First-principles data

crystal, case, functional, remark, quadrupole coupling C_Q of ¹⁷O [MHz]
non-crystalline In–Ga–Zn oxide with [In]:[Ga]:[Zn] = 2:3:1, "O atom (bonded to 2 Ga and 1 Zn; 2.73 Å from the defect) at an O vacancy (charge 0; the missing O was bonded to 1 In and 2 Ga; nearest metals Ga at 1.7 Å, Ga at 1.8 Å, In at 2.6 Å, In at 3.2 Å and Zn at 3.5 Å)", HSE06 on r2SCAN geometries, such values missed their lab check; a learned potential made the glass, 5.53